amorphous SiO2 surface with OH at an areal density of 4.1 nm⁻², Si atom (in C2H6Si; bonded to 2 C, and to 2 O of the surface) of the adsorbed product of the step O-H* + O-SiMe2(NMe2)* → (O)2SiMe2* + HNMe2 (earlier: SiMe2(NMe2)2 binds at O-H and loses NMe2 as HNMe2), coverage 0.69 per nm²
functional: HSE06 ΔSCF on r²SCAN+rVV10 geometries
remark: not checked against measurements; one small patch, and a learned potential made the glass; the surface is metastable, as it has a lower form; the product may have lower forms
Si 2p3/2 core-level shift relative to Si bonded to 2 N and 2 C in gas-phase SiMe2(NMe2)2: 1.73 eV